Computed values

O on As's site near the interface of Al2O3 on As-terminated In0.5Ga0.5As(001), 4.4 Å into the In0.5Ga0.5As from interface 1, the upper As-terminated (001) face of In0.5Ga0.5As against Al2O3, at a site bonded to 2 Ga + 2 In; HSE (remark: one site in one model; this method missed its lab check); isotropic Ga-69 hyperfine coupling constant of the atom with the largest spin density, charge state 0: 3397.6 MHz
an O vacancy near the interface of amorphous SiO2 on β-Ga2O3(-201), 3.7 Å into the β-Ga2O3 from interface 1, at a site bonded to 3 Ga; HSE (remark: one site in one model; this method missed its lab check); isotropic Ga-69 hyperfine coupling constant of the atom with the largest spin density, charge state +1: 1280.5 MHz
an As vacancy near the interface of pseudomorphic Al0.25Ga0.75As on GaAs(001), 9.2 Å into the GaAs from interface 1, at a site bonded to 4 Ga; HSE (remark: one site in one model; this method missed its lab check); isotropic Ga-69 hyperfine coupling constant of the atom with the largest spin density, charge state 0: 1763.8 MHz
interstitial Ga atom in the vicinity of the a-Al2O3/a-InGa3Zn2O8 interface, 1.8 Å into amorphous InGa3Zn2O8 from interface 1, bonded to 4 O at charge +3 and to 3 O + 1 Zn at charge +1; HSE (remark: one site in one model; this method missed its lab check); isotropic Ga-69 hyperfine coupling constant of the atom with the largest spin density, charge state +2: 3347.3 MHz
N vacancy near the heterointerface of Al0.5Ga0.5N grown pseudomorphically on GaN(0001), 3.5 Å into the Al0.5Ga0.5N from interface 1, the Ga-face (0001) of GaN against Al0.5Ga0.5N, site bonded to 2 Al + 2 Ga; HSE (remark: one site in one model; this method missed its lab check); isotropic Ga-69 hyperfine coupling constant of the atom with the largest spin density, charge state 0: 1593.9 MHz